Computed values

Compound	System	Theory	Remark	Log10 of the rate constant of the reaction from the adsorbed state in s⁻¹ (250 °C)
HfO2 (amorphous, 6.7 surface F per nm²)	reaction [C6H7N]* + HfCl4 → [C6H7N]·HfCl4 at a full inhibitor layer of aniline (bound by aniline → aniline*; 3.3 per nm²), less one molecule per cell,, 1.19 nm² cell, gas at 10 Pa	transition-state theory on ωB97M-V//r2SCAN+rVV10	not checked against measurements; one patch of a glass that a learned potential made; the slab has a lower form; with estimated vibrations	-0.2